Computed values

Crystal & Space group & System & Method & Remark & Result & lab value \\
\hline
tetragonal CeAgAs₂(100) slab & P4/nmm, No. 129 & thickness t = 4.0 Å & optPBE-vdW & - & DOS within ~0.2 eV of E_F 1.468 states/eV per atom; spin polarization near E_F 88.35 %; maximum local spin moment 0.634 μB & - \\
hexagonal LaZnAsN & P6₃mc, No. 186 & - & GAM & - & DOS within ~0.2 eV of E_F 0.993 states/eV per atom & - \\
monoclinic SnMoSe₄ & Cm, No. 8 & - & r2SCAN meta-GGA & - & DOS within ~0.2 eV of E_F 0.412 states/eV per atom & - \\
tetragonal Ru₅Pt₄(100) slab & I4/mmm, No. 139 & thickness t = 8.1 Å & r2SCAN+SOC & - & DOS within ~0.2 eV of E_F 1.142 states/eV per atom & - \\
orthorhombic YZr₅In₆(001) slab & Immm, No. 71 & thickness t = 20.0 Å & optPBE-vdW & - & DOS within ~0.2 eV of E_F 0.863 states/eV per atom & - \\
AuCu2Zn & I-4m2 & (100) surface, 5.6 Å film & HSEsol & - & DOS within ~0.2 eV of E_F 0.240 states/eV per atom & - \\
hexagonal MgCuSb(10-10) slab & P6₃mc, No. 186 & thickness t = 7.5 Å & DFT (PBEsol) & - & DOS within ~0.2 eV of E_F 0.255 states/eV per atom & - \\
B1 neptunium antimonide & - & - & PBEsol+SOC & - & DOS within ~0.2 eV of E_F 3.045 states/eV per atom; maximum local spin moment 3.347 μB; magnitude of the largest atomic orbital magnetic moment 4.064 μB & ordered moment 2.5 μB (NaCl type, for Np) \\
monoclinic Pt₂Pd₂Ni₅(100) slab & C2/m, No. 12 & thickness t = 15.6 Å & DFT (PBEsol) & - & DOS within ~0.2 eV of E_F 1.636 states/eV per atom; spin polarization near E_F -62.30 %; maximum local spin moment 0.839 μB & - \\
monoclinic Ru₅Rh(100) slab & C2/m, No. 12 & thickness t = 12.3 Å & r2SCAN meta-GGA & - & DOS within ~0.2 eV of E_F 0.981 states/eV per atom & - \\
Fe₂Co₃ & - & (0001) thin film, thickness ≈ 10 Å, indexed as {111} in the underlying cubic cell, Ru substituted for the outermost Fe & r2SCAN meta-GGA & - & DOS within ~0.2 eV of E_F 1.011 states/eV per atom; spin polarization near E_F -18.17 %; maximum local spin moment 1.906 μB & - \\
monoclinic Ag₅Cu₃(100) slab & C2/m, No. 12 & thickness t = 4.5 Å & DFT-LDA & doubtful & DOS within ~0.2 eV of E_F 0.298 states/eV per atom & - \\
trigonal Sc₃Zn₂Ga(11-20) slab & P-3m1, No. 164 & thickness t = 7.0 Å & HSE06 hybrid DFT & - & DOS within ~0.2 eV of E_F 0.591 states/eV per atom & - \\
hexagonal ScFe₆Ge₆(10-11) slab & P6/mmm, No. 191 & thickness t = 7.5 Å & r2SCAN meta-GGA & not the ground state & DOS within ~0.2 eV of E_F 0.526 states/eV per atom; spin polarization near E_F -8.79 %; maximum local spin moment 2.837 μB & - \\
cubic NbW₂Mo & Fm-3m, No. 225 & - & DFT (PBEsol) & - & DOS within ~0.2 eV of E_F 0.388 states/eV per atom; mean Fermi velocity ⟨v_F⟩ 7.929 10⁵ m/s & - \\
rhombohedral MgPd₄Sn₂(0001) slab & R-3m, No. 166 & thickness t = 14.5 Å & DFT (PBEsol) & - & DOS within ~0.2 eV of E_F 0.489 states/eV per atom & - \\
Zr6CN2 & P-31m & (10-10) surface, 9.8 Å film & HSE06 hybrid DFT & - & DOS within ~0.2 eV of E_F 0.683 states/eV per atom & - \\
orthorhombic Ni₃Al (trinickel aluminide) & Pmmn, No. 59 & (100) surface, thickness t = 8.1 Å & HSE06 hybrid DFT & - & DOS within ~0.2 eV of E_F 0.587 states/eV per atom & - \\
Zr2Sn & I4/mcm & (101) surface, 8.7 Å film & optB88-vdW & - & DOS within ~0.2 eV of E_F 0.902 states/eV per atom & - \\
hexagonal Mg₄In₃(0001) slab & P6₃/m, No. 176 & thickness t = 13.2 Å & r2SCAN meta-GGA & doubtful & DOS within ~0.2 eV of E_F 0.308 states/eV per atom & - \\
tetragonal AgCu₄Al₂ & I4/mmm, No. 139 & - & r2SCAN meta-GGA & - & DOS within ~0.2 eV of E_F 0.241 states/eV per atom & - \\
trigonal Nb₄V₂C₃(10-10) slab & P31m, No. 157 & thickness t = 4.6 Å & DFT (PBEsol) & - & DOS within ~0.2 eV of E_F 0.912 states/eV per atom & - \\
rhombohedral SrCaRhGa(11-20) slab & R3m, No. 160 & thickness t = 8.5 Å & DFT (PBEsol) & doubtful & DOS within ~0.2 eV of E_F 0.653 states/eV per atom & - \\
tetragonal IrPt₈(100) slab & I4/mmm, No. 139 & thickness t = 8.3 Å & WC & - & DOS within ~0.2 eV of E_F 1.943 states/eV per atom & - \\
Zr5MoRh4 & P4/mmm & (101) surface, 12.9 Å film & r2SCAN meta-GGA & - & DOS within ~0.2 eV of E_F 0.870 states/eV per atom & - \\
orthorhombic Rb₂PdPtO₄(010) slab & Amm2, No. 38 & thickness t = 4.9 Å & r2SCAN meta-GGA & - & DOS within ~0.2 eV of E_F 0.716 states/eV per atom & - \\
tetragonal Sc₄PdAg₃(110) slab & P4/mmm, No. 123 & thickness t = 11.8 Å & r2SCAN+SOC & doubtful: the k-mesh, or the interpolation on it, may be too coarse & DOS within ~0.2 eV of E_F 0.811 states/eV per atom & - \\
tetragonal BaSr₃Zn₂(110) slab & P4mm, No. 99 & thickness t = 11.1 Å & vdW-DF & doubtful & DOS within ~0.2 eV of E_F 0.898 states/eV per atom & - \\
CoAuIn3 & P3m1 & - & HISS & - & DOS within ~0.2 eV of E_F 0.227 states/eV per atom & - \\
hexagonal LaAuSn(11-20) slab & P6₃mc, No. 186 & thickness t = 7.1 Å & DFT (PBEsol) & - & DOS within ~0.2 eV of E_F 0.808 states/eV per atom & - \\
LaCuGa3 & I4mm & (100) surface, 4.2 Å film & r2SCAN meta-GGA & doubtful & DOS within ~0.2 eV of E_F 0.393 states/eV per atom & - \\
rhombohedral Sc₂PTe₂ & R-3m, No. 166 & two-dimensional (2D) nanosheet, 1-layer & rVV10 & - & DOS within ~0.2 eV of E_F 0.526 states/eV per atom & - \\